Computed values

| formula | space group | system | theory | remark | result |
|---|---|---|---|---|---|
| Ge(100)-(2×1):Br with one Br on each dimer atom | - | etch step (*Ge)2GeBr2 + Br(g) → (*Ge)GeBr3 + *Ge• (Br• breaking the Ge-Ge back bond; once the site has reacted with 1 Br2), 1.28 nm^2 surface supercell | r2SCAN+rVV10 | includes the strain of a crowded layer; its electronic state is in doubt; one ligand starts as a bridge to another atom; other bonds change too | ΔZPE of activation from the adsorbed state -0.01 eV |
| hexagonal La2O3 | - | titanium substituting for lanthanum (Ti_La), total magnetic moment 0 μB for q = +1 and 1 μB for q = 0 | DD-r2SCAN | such values missed their lab check | vertical emission energy for radiative capture of an electron by the defect in charge state +1 0.12 eV; vertical photoionization energy for electron emission from charge state 0 3.14 eV |
| orthorhombic ZrSi2 | Cmcm | free-standing wire, 0.84 nm across and running along [001],, Zr4Si8 per period, 12 atoms in total | RPBE on rescaled r2SCAN geometries | - | largest atomic moment, m_max 0.33 Bohr magnetons; algebraically smallest magnetic moment on any atom (largest moment defined as positive) -0.04 Bohr magnetons; net total of the atom-resolved magnetic moments (12-atom cell) 0.25 Bohr magnetons |
| Cu(111) (clean surface) | - | surface Cu atom (bonded to 9 Cu, and to Cl of the adsorbate; 0.1 Å above the adsorbate-free surface's top heavy atom) beside intact adsorbed CH3Cl, adsorption density 1.14 nm⁻² | RPBE ΔSCF on r2SCAN+rVV10 geometries | - | binding energy of the Cu 2p3/2 photoemission line (zero at the Fermi level, calibrated using one measured line) 932.57 eV; ΔEB(Cu 2p3/2) relative to the substrate line -0.24 eV |
| acetylacetone (enol) adsorbed on AlN(10-10), with one F on each top Al and one H on each top N | - | coverage 1.08 per nm², intact | r2SCAN+rVV10 | not checked against measurements | E_slab+ads − E_slab − E_ads,free -0.81 eV |
| TiN/o-HfO2/TiN stack in short circuit ((001)-oriented Pca2_1 film, Ti-terminated (111) electrodes) | - | 8 cation planes thick, rock-salt TiN strained to fit the film, abrupt single-domain model, polarization counted from cubic fluorite, polarized from bottom to top, with one O moved from the film's outermost layer into the electrode at the top interface, one per 79 Å², neutral cell, planes counted from the interface that the polarization points away from | r2SCAN+rVV10 | not checked against measurements; an electrode reconstructed; the defect may be spread over several sites | average cation Bader charge in cation layer 7 2.64 e; average cation Bader charge in cation layer 8 1.92 e |
| amorphous InGaZnO4 with no adsorbates | - | band of the antisymmetric C-H stretch of CH3 bonded to Al (4 modes per cell) at the reacting site before the step AlMe2* → AlMe* + Me* (earlier: AlMe3 monomer dissociates at its bond to Me), supercell cross-section 1.2 nm² | GGA-PBEsol | not checked against measurements; one small patch, and a learned potential made the glass; rough, from few k-points | total in-plane IR intensity per cell (both components added) 56 km/mol |
| In-Zn-O in the amorphous phase (In:Zn at. ratio 5:1) | - | O atom (bonded to 4 In; 3.17 Å from the defect) at an O vacancy with one H 2.3 Å away (charge -1; as H on metal; the missing O was bonded to 1 In and 2 Zn; the metals nearest to the vacant site are Zn at 1.5 Å, Zn at 1.6 Å, In at 1.8 Å, In at 3.0 Å and In at 3.7 Å) | HSE06 on r2SCAN geometries | such values missed their lab check; a learned potential made the glass; it may ionize in a larger cell; metals trap two of the electrons, and in HSE06 such forms are almost never as stable as charge +1 | nuclear quadrupole coupling constant C_Q of ¹⁷O 1.83 MHz |